Formula & Space group & System & Functional & Single-grain lattice thermal conductivity κ_l (a axis, 100 nm grain) [W/(m K)] & κ_L along b in a single 100 nm grain [W/(m K)] & Intragrain lattice thermal conductivity along c for a grain size of 100 nm [W/(m K)] \\
\hline
MnInCrO4 (manganese indium chromium oxide) & Imma & T/K = 600 & r2SCAN+U & 5.9 & 5.5 & 4.8 \\
FeAlB2O6 & R-3 & T/K = 600 & r2SCAN+U & 8.2 & 8.2 & 6.3 \\
BaSr2P2O8 & R-3m & T/K = 300 & r2SCAN & 1.5 & 1.5 & 1.6 \\
Ba4OF6 & P4_2/nmc & T/K = 300 & r2SCAN & 2.7 & 2.7 & 2.5 \\
YMgAlS4 (yttrium magnesium aluminum sulfide) & Imma & T/K = 300 & r2SCAN & 3.3 & 4.0 & 3.1 \\
TlAgUSe3 (thallium silver uranium selenide) & Cmcm & T/K = 300 & r2SCAN+rVV10 & 0.90 & 0.25 & 0.62 \\
ilmenite-type MgNaCl3 & - & T/K = 300 & r2SCAN & 1.6 & 1.6 & 1.1 \\
Rb2SiAs2 & Ibam & T/K = 600 & r2SCAN+rVV10 & 0.44 & 0.40 & 1.1 \\
MgTiN2 (magnesium titanium nitride) & Pnma & T/K = 600 & r2SCAN & 4.8 & 11 & 4.5 \\
FeIn2TeSe3 & P1 & at 600 K & r2SCAN+rVV10 & 1.0 & 1.1 & 1.3 \\
MoTeS & R3m & T/K = 600 & r2SCAN+rVV10 & 13 & 13 & 0.73 \\
Na2Se2 (sodium selenide) & P6_3/mmc & T/K = 300 & r2SCAN+rVV10 & 1.2 & 1.2 & 0.88 \\